DFT results

HSEsol gives Th3SbAs3 (P213) a total magnetic moment per atom of 0.00 μ_B/atom.
the learned potential PET-MAD, at its own relaxed structure and not DFT's gives Cu2MoO5 (C2/m) a mean atomic volume of the MLFF-optimized structure of 13.27 A^3/atom, a formation energy ΔEf with structures relaxed and evaluated by a machine-learned interatomic potential of -1.343 eV atom⁻¹ and an energy relative to competing phases from a machine-learning potential at its own optimized geometries of 45 meV atom⁻¹.
r2SCAN+rVV10 gives BiPtO4 (Pna21) a D_calc of 10.49 g cm⁻³, an energy above the convex hull of competing phases of 103 meV atom⁻¹, a cohesive energy per atom of 4.24 eV atom⁻¹ and a D(EF) of 0.33 per eV per atom.
DFT-r2SCAN gives the cobalt nickel boride CoNi2B2 (Pnnm, No. 58) an elastic shear modulus of 113 GPa and a modulus of elasticity in tension of 297 GPa.
DFT-r2SCAN gives BaO (P-4b2) a ΔEf of -2.52 eV atom⁻¹. Experiment gives BaO (NaCl type, Fm-3m) a formation enthalpy of -553.5 kJ/mol (298 K).
r2SCAN+rVV10 predicts that the platinum molybdenum sulfide PtMoS4 (P63/mmc, No. 194) has a total magnetic moment per atom of 0.00 μ_B/atom.
r2SCAN+rVV10 predicts that the chromium niobium ruthenium selenide CrNbRuSe6 (Pc, No. 7) has an average volume per atom of 20.6 A^3/atom.
DFT-PBEsol predicts that the (10-11) facet of lanthanum ruthenium germanide La2Ru3Ge (R-3m, No. 166) has a γ_surf of 1.40 J/m^2.